Calculated properties

Mo7Ni in P2/m | MACE-MPA-0 (machine-learned potential) | wavenumber of the lowest-lying optical phonon at the Brillouin zone centre (negative if imaginary): 44.13 cm-1
FePt2Rh in I-4m2 | DFT-PBEsol | wavenumber of the lowest-lying optical phonon at the Brillouin zone centre (negative if imaginary): 121.0 cm-1